A neutral nickel-on-niobium antisite (14-fold site) in Nb3Ni2 in I4/mmm, No. 139 (in the niobium-rich limit, using a cell of 25 atoms) was studied in r2SCAN meta-GGA, where its defect formation energy equals 0.46 eV.
A sheet of VSn2S5Se in Cm (1 layer) was studied in rVV10, where its nearest-neighbor distance averaged over all atoms equals 2.494 angstrom, its height difference Δz between the highest and lowest atoms equals 3.203 angstrom, its a equals 3.631 angstrom and its cell parameter along the b axis equals 19.24 angstrom.
Within HSE06 hybrid DFT, the (001) surface of ScBiO3 in P21/c (11.3 Å film) is found to have a theoretical band gap E_g of 4.14 eV.
A fluorine dopant on an oxygen site (next to 2 Nb) in NaBa3Nb2O9 in P-3m1, No. 164 (site fraction 1/18) was studied in r2SCAN meta-GGA, where its ΔE_sub equals -3.59 eV.
Within PET-OMat-S (machine-learned potential), ordered Hf0.8Zr0.2C in I4/m, No. 87 is found to have a formation energy per atom of -0.99 eV/atom.
The (001) surface of Ca2WO5 in C2, No. 5 (10.7 Å thick) was studied in GGA-PBEsol, where its γ_surf equals 0.63 J/m2.
Sr2MgP2 in Cmc2_1, No. 36 was studied in GLLB-SC, where its theoretical band gap E_g equals 2.83 eV.
Within GGA-PBEsol, the (101) surface of Co2PtNi2Al5 in P4/mmm, No. 123 (8.3 Å thick) is found to have a net magnetization of 0.10 Bohr magnetons per atom.